First-principles data

TASK on r2SCAN geometries gives GaN (P63mc) with Si on 6.25% of the Ga sites (2.7×10²¹ cm⁻³) (periodic array of neutral dopants, at the undoped r2SCAN lattice, no spin-orbit coupling) (remark: not checked against measurements) a folding-corrected band slope dE/dk at the Fermi surface relative to the undoped band's of 0.97, a spectral weight of the unfolded band at the Fermi surface of 92 %, a proportion of the band's wavefunction weight on Si sites at E = EF of 2.4 % and a projection of the pristine host band onto the atom the dopant replaces, at the Fermi surface of 2.3 %.
DFT (r2SCAN) gives Ge-doped 4H-SiC (P6₃mc, 0.781% of Si sites substituted, 3.8×10²⁰ cm⁻³) (neutral dopant in a periodic supercell, hexagonal site with 4 C neighbors, undoped r2SCAN lattice parameters, 3m site symmetry, without SOC) (remark: not checked against measurements; another form is close in energy, and other methods may prefer it) a conduction band velocity renormalization v/v_undoped at the nominal Fermi level for one electron per dopant (corrected for Brillouin-zone folding) of 0.99, a spectral weight of the unfolded conduction band at the level corresponding to one electron per dopant of 99 %, a site-projected CB weight on Ge (at the filling level for 1 electron/dopant) of 0.4 % and a projected weight of the undoped conduction band on the atom to be replaced, at the level one electron per dopant would reach of 0.6 %.
DFT (r2SCAN) predicts that Ga-site-doped GaAs (F-43m) with 3.4×10²⁰ Ge atoms per cm³ (1.56% of that sublattice) (neutral dopants on a regular lattice, r2SCAN cell of the dopant-free crystal, SOC off) (remark: not checked against measurements) has a folding-corrected band slope dE/dk at the Fermi surface relative to the undoped band's of 0.99, a spectral weight of the unfolded band at the Fermi surface of 97 %, a proportion of the band's wavefunction weight on Ge sites at E = EF of 7.0 % and a projection of the pristine host band onto the atom the dopant replaces, at the Fermi surface of 0.9 %.
TASK on r2SCAN geometries predicts that Ge (Fd-3m) with Si on 0.463% of the Ge sites (2.0×10²⁰ cm⁻³) (periodic array of neutral dopants, at the undoped r2SCAN lattice, no spin-orbit coupling, conduction band edge taken at L) (remark: not checked against measurements) has a conduction band velocity renormalization v/v_undoped at the nominal Fermi level for one electron per dopant (corrected for Brillouin-zone folding) of 1, a spectral weight of the unfolded conduction band at the level corresponding to one electron per dopant of 100 %, a site-projected CB weight on Si (at the filling level for 1 electron/dopant) of 0.4 % and a projected weight of the undoped conduction band on the atom to be replaced, at the level one electron per dopant would reach of 0.5 %.
LAK on r2SCAN geometries gives In2O3 (cubic, Ia-3) with 6.25% Zr occupancy of the In sublattice (1.9×10²¹ cm⁻³) (ordered neutral dopants, site CN = 6 (O neighbors), undoped-host lattice (r2SCAN), site sym. 2, w/o SOC) (remark: not checked against measurements; another form is close in energy, and other methods may prefer it) a folding-corrected band slope dE/dk at the Fermi surface relative to the undoped band's of 0.95, a spectral weight of the unfolded band at the Fermi surface of 93 %, a proportion of the band's wavefunction weight on Zr sites at E = EF of 2.4 % and a projection of the pristine host band onto the atom the dopant replaces, at the Fermi surface of 3.4 %.
LAK on r2SCAN geometries predicts that crystalline InGaZnO4 (R3m) at a substitutional Sn doping level of 1.4×10²¹/cm³ (Ga-site fraction 11.1%) (ordered uncharged dopants in a crystal with separate gallium and zinc layers, r2SCAN-optimized lattice of the undoped material, spin-orbit effects ignored) (remark: not checked against measurements) has a folding-corrected band slope dE/dk at the Fermi surface relative to the undoped band's of 0.99, a spectral weight of the unfolded band at the Fermi surface of 91 %, a proportion of the band's wavefunction weight on Sn sites at E = EF of 8.0 % and a projection of the pristine host band onto the atom the dopant replaces, at the Fermi surface of 1.9 %.
DFT (r2SCAN) predicts that H-doped β-Ga2O3 (C2/m, 2.78% of O sites substituted, 1.6×10²¹ cm⁻³) (neutral dopant in a periodic supercell, site coordinated by 3 Ga (1 tetrahedral), undoped r2SCAN lattice parameters, Cs site symmetry, without SOC) (remark: not checked against measurements; another form is close in energy, and other methods may prefer it) has a folding-corrected band slope dE/dk at the Fermi surface relative to the undoped band's of 0.78, a spectral weight of the unfolded band at the Fermi surface of 74 %, a proportion of the band's wavefunction weight on H sites at E = EF of 0.7 % and a projection of the pristine host band onto the atom the dopant replaces, at the Fermi surface of 1.5 %.
DFT (r2SCAN) predicts that As-site-doped InAs (F-43m) with 6.6×10²⁰ Te atoms per cm³ (3.7% of that sublattice) (without spin-orbit coupling, r2SCAN+rVV10 cell size and shape kept as before doping, periodically spaced neutral dopants) (remark: not checked against measurements) has a folding-corrected band slope dE/dk at the Fermi surface relative to the undoped band's of 1, a spectral weight of the unfolded band at the Fermi surface of 99 %, a proportion of the band's wavefunction weight on Te sites at E = EF of 1.7 % and a projection of the pristine host band onto the atom the dopant replaces, at the Fermi surface of 1.4 %.